We ran HSE06 on the nitrogen–chlorine complex (N(O)–Cl(O)) in sapphire (Al2O3) (charge +1, spin 1/2, about C1 symmetry, nucleus: Cl with 4 Al at 2.15 to 2.32 Å, part of the defect, 2.61 Å from the atom with the most spin) and found that its ³⁵Cl nuclear quadrupole coupling constant e²qQ/h is 13.9 MHz, its nuclear quadrupole coupling asymmetry η is 0.74, its site spin magnetisation (Voronoi-cell integration) is 0.054 electrons, its spin-up minus spin-down s occupation in the atom's PAW sphere is 0.004 electrons, its integrated p spin density inside the atomic PAW sphere is 0.039 electrons and its atomic d spin population ρ_d (PAW sphere) is 0.005 electrons.